{"compound": "Mg adatom on free-standing monolayer 2H-MoTe₂", "method": "rev-vdW-DF2", "remark": "not checked against measurements", "binding energy of the free neutral atom to the sheet (positive if bound) [eV]": 0.30}
{"compound": "substrate-free 1L-GaSe with one adsorbed In atom", "method": "r²SCAN+rVV10", "remark": "not checked against measurements", "binding energy of the free neutral atom to the sheet (positive if bound) [eV]": 0.83}
{"compound": "single-atom Al adsorbate on free-standing puckered SnSe monolayer", "method": "r²SCAN+rVV10", "remark": "not checked against measurements", "binding energy of the free neutral atom to the sheet (positive if bound) [eV]": 1.89}